trigonal Au$_{3}$CsS$_{2}$ in P$\bar{3}$m1 by r2SCAN+rVV10 -> CBM effective mass 0.37 m0